crystal  symmetry  method  E_f [eV per atom]  experiment
rhombohedral Li3Ti8Co3Ni6Sn8  R3m  r2SCAN+rVV10  -0.5  -
LaGdCuTiO6  P21  HSE06 hybrid DFT  -2.9  -
tetragonal LiGaSi2As4  I-42m  HSE06 hybrid DFT  -0.3  -
rhombohedral GaSiTe  R-3m  optB86b-vdW  -0.2  -
CuBe  P4/nmm  DFT (PBEsol)  -0.1  -
Ba6PtGeBi  P-6  r2SCAN meta-GGA  -0.7  -
monoclinic Y2W3O12  P2_1/c  r2SCAN meta-GGA  -2.9  Y2W3O12 (Pbcn): formation enthalpy -2.89 eV/atom
ZrMnCo2As2  I-42d  r2SCAN meta-GGA  -0.5  -
monoclinic LuBi3O6  P2/c  r2SCAN meta-GGA  -1.9  -
Ti3SnO7  P21/m  HSE06 hybrid DFT  -2.8  -
triclinic Lu4Zr3O12  P-1  r2SCAN+rVV10  -3.9  -
trigonal PtAuTe4  P-3m1  r2SCAN+D4  -0.2  -
cubic K2BiTaO6  Fm-3m  HSE06 hybrid DFT  -1.9  -
cubic LiInSi  F-43m  r2SCAN+rVV10  -0.1  -
InBi2  P6/mmm  r2SCAN+rVV10  0.1  -
cubic AgInSn  F-43m  r2SCAN meta-GGA  0.0  -
hexagonal PtBe4Al  P6_3mc  r2SCAN meta-GGA  -0.4  -
cubic CsRbTlAsTe3  P2_13  r2SCAN+rVV10  -0.7  -
cubic Ca3FeSb  Pm-3m  r2SCAN meta-GGA  0.1  -
trigonal Li2ZrN2  P-3m1  r2SCAN meta-GGA  -1.3  -
monoclinic SiN2S2O8F6  C2/m  rev-vdW-DF2  -1.5  -
tetragonal LaAu2Si2  I4/mmm  r2SCAN meta-GGA  -0.7  -
monoclinic MgCdSe4  P2_1/c  r2SCAN+rVV10  -0.7  -
zinc-blende ZnS  F-43m  HSE06 hybrid DFT  -1.0  formation enthalpy -203 kJ/mol (β)